DFT results

Ag<sub>2</sub>Al (C2/c, no. 15) (keeping the Ag<sub>2</sub>In lattice) was studied in r2SCAN meta-GGA, where its density of states within about 0.2 eV of the Fermi level equals 0.321 states/eV per atom.
Within DFT (PBEsol), ordered Cd<sub>0.25</sub>Zn<sub>0.75</sub>Se (R3m, no. 160) (P = 3 GPa) is found to have a volume of 22.7 Å³/atom.
Within r2SCAN meta-GGA, NaPbSeCl (R3m, no. 160) is found to have a calculated band gap of 2.31 eV.
Within r2SCAN meta-GGA, TiPdGe (F-43m) is found to have a calculated smallest direct gap of 1.597 eV.
Within BEEF-vdW, SrCO<sub>3</sub> (R3m, no. 160) is found to have a bulk modulus of 47 GPa. As measured, SrCO3 (strontianite, Pnma) has a bulk modulus of 58 GPa (isothermal, pressure derivative assumed 4, DAC compression).
Na<sub>2</sub>Cu<sub>2</sub>HfTe<sub>4</sub> (C2/m, no. 12) was studied in BEEF-vdW, where its formation energy equals -0.60 eV/atom.
Within r2SCAN meta-GGA, ZnScZr<sub>2</sub> (P4mm, no. 99) is found to have a calculated band gap of 0.00 eV.
BAl<sub>2</sub>P<sub>2</sub>As (I-4m2, no. 119) was studied in DFT (PBEsol) (remark: doubtful), where its mean electronic relative permittivity equals 10.48 and its long-wavelength refractive index (mean over directions) equals 3.238.